Simulation summary

With PBEsol, we obtain for trigonal yttrium scandium aluminum nitride YScAlN3 (space group P3m1) a shear modulus (VRH average) of 122.8 GPa, a Hill-averaged Young's modulus of 306.5 GPa, a single-crystal elastic constant C11 of 372.0 GPa, a single-crystal elastic constant C12 of 131.2 GPa and a single-crystal elastic constant C13 of 97.93 GPa.
Calculations on tetragonal lithium copper scandium telluride LiCuSc2Te4 (space group I-42m) with SevenNet-0 (machine-learned potential) yield a shear modulus (VRH average) of 8.36 GPa, a Hill-averaged Young's modulus of 23.24 GPa, a single-crystal elastic constant C11 of 41.52 GPa, a single-crystal elastic constant C12 of 30.34 GPa, a single-crystal elastic constant C13 of 32.10 GPa and a single-crystal elastic constant C33 of 44.33 GPa.